Simulation summary

HSE06@PBE predicts that Al2BiLaO6 [R32] has a calculated band gap of 3.85 eV.
GGA-PBE gives HfFeIn [P21/m] a largest spin moment on one atom of 1.020 μB.
r²SCAN predicts that Zn5Mg3Y2 [Amm2] has a density of states within about 0.2 eV of the Fermi level of 0.493 states/eV per atom.
MACE-MPA-0 (machine-learned potential) predicts that GeSi9 [R3m] has a volume of 20.7 Å³ per atom.
GGA-PBEsol gives NaLi2F3 [P2/m] (remark: doubtful) a hole mass (harmonic mean over directions) of 2.507 m_e.
LDA gives Cu5CdO6 [P3m1] (external pressure of 8 GPa) a density of states within about 0.4 eV of the Fermi level of 0.922 states/eV per atom and a largest spin moment on one atom of 0.000 μB.
AM05 gives Pt2Ru [P-3m1] a density of states within about 0.2 eV of the Fermi level of 1.336 states/eV per atom and a mean Fermi velocity of 4.056 10⁵ m/s.
GGA-PBE predicts that Pd2Pt2GeSi [Cm] has a density of states within about 0.4 eV of the Fermi level of 0.322 states/eV per atom.
PET-OMAD-S+D3(BJ) (machine-learned potential) gives Cs2TlBiBr6 [Fm-3m] (-2.4% biaxial strain in the (001) plane) a volume of 37.3 Å³ per atom.
GGA-PBE predicts that TiN has a density of states within about 0.2 eV of the Fermi level of 0.405 states/eV per atom and a mean Fermi velocity of 7.288 10⁵ m/s.
GGA-PBE gives Pt3NiGe2Si2 [Pm] a density of states within about 0.2 eV of the Fermi level of 0.297 states/eV per atom.
SCAN gives AlInSb2 [P-4m2] (remark: without LO-TO splitting) a top optical phonon of 310 cm⁻¹.